Simulation summary

formula & space group & case & theory & result & experimental value \\
\hline
SrAg$_{2}$MnV$_{2}$O$_{8}$ & #15 & - & r2SCAN+U & formation energy per atom -2.1 eV atom⁻¹ & - \\
valentinite (antimony trioxide) & - & - & r²SCAN & formation energy per atom -1.4 eV atom⁻¹ & formation enthalpy = -165.4 kcal/mol, or -1.434 eV/atom (orthorhombic) \\
VTcGa & P4/mmm & - & r²SCAN & B$_{0}$ 174 GPa & - \\
ZrNiGa & P-62c & temperature: 300 & Boltzmann equation in r2SCAN & average frequency-normalised phonon linewidth at 300 K (Boltzmann transport, r2SCAN) 1.30 %; relative coherence contribution to the lattice thermal conductivity at 300 K (BTE, r2SCAN) 11.00 % & - \\